Simulation summary

Q: What does r²SCAN give for Ca4AsCl5 (R-3m, rhombohedral)?
A: The total magnetic moment per atom is 0.00 μ_B/atom.